{"formula": "tetragonal BTO", "case": "+1% uniaxial deformation along [100], cell otherwise fixed", "xc": "GW (G₀W₀@PBE)", "theoretical smallest direct gap [eV]": 3.673, "observed": "unstrained BaTiO3 (tetragonal, P4mm): smallest direct gap = 3.05 eV (single crystal, 298 K, from k^2 extrapolation, optical absorption edge)"}
{"formula": "Zn2In2O5", "sg": "P63/mmc, #194", "case": "(0001) biaxial strain, ε = +1%", "xc": "PBEsol+D3", "theoretical smallest direct gap [eV]": 0.845}
{"formula": "ordered Ge0.4Si0.6", "sg": "R3m, #160", "case": "+3% (0001) biaxial strain, out-of-plane dimension fixed", "xc": "LDA", "theoretical smallest direct gap [eV]": 0.326}
{"formula": "YLuSi2O7", "sg": "C2, #5", "case": "(001) biaxial strain, ε = -0.8%", "xc": "HSE06@PBE", "theoretical smallest direct gap [eV]": 6.600}